formula; space group; system; functional; result
ordered SnS1.5Se0.5; P-1, #2; -; r2SCAN+D3(BJ); d_max from Se to its first coordination shell 2.685 Å
ordered Sr0.75Ca0.25Se2; P2, #3; under uniaxial strain of +0.8% in the [001] direction; HSE06; "d_max from Se to its first coordination shell 2.415 Å; avg. transverse strain εT -0.352 %"
Zn3Mg3S2Se4; Cm, #8; under uniaxial strain of +2% in the [010] direction; HSE06; "d_max from Se to its first coordination shell 2.592 Å; avg. transverse strain εT -0.643 %"
Cu2CdSiSeTe3; Cm; -3% uniaxial strain along [100]; HSE06; "d_max from Se to its first coordination shell 2.681 Å; avg. transverse strain εT 0.929 %"
SiSe2; Ibam, #72; at 4 GPa; HSE06+D3; "d_max from Se to its first coordination shell 2.258 Å; volume change -20.82 %"
ordered YInSe2.5S0.5; Cm, #8; under uniaxial strain of -1.5% in the [001] direction; r2SCAN+D3(BJ); "d_max from Se to its first coordination shell 2.766 Å; avg. transverse strain εT 0.499 %"
Cu2GeSSe2; Cmc21, #36; -1.2% (010) biaxial strain; r2SCAN; "d_max from Se to its first coordination shell 2.419 Å; perpendicular strain ε⊥ along the (010) normal 0.960 %"
GeAsSe; Pnna, #52; -; r2SCAN+D3(BJ); d_max from Se to its first coordination shell 2.378 Å